Co₃AgCu₄ in P2/m by PET-OMat-S (machine-learned potential) → softest optical mode frequency at q = 0 (negative if unstable) 87.52 cm⁻¹
CuNi2In in I-4m2, on the lattice of PtNi2In by PBEsol+DMFT → long-time d-shell moment in the paramagnet (maximum over sites) 0.188 μ_B, maximum equal-time d-shell moment 0.989 μ_B, quasiparticle mass enhancement 1.649
CaH₂ (calcium hydride) in Fm3̄m by OFR2 → ΔEf -0.61 eV/atom; vs measured: CaH2 (orthorhombic, Pnma): formation enthalpy = -181.5 kJ/mol
MoWCoNi₂Si₄ in C2, C2 site ordering, fraction of unlike pairs = 0% by r²SCAN+rVV10 → mean atomic volume 13.8 Å3/atom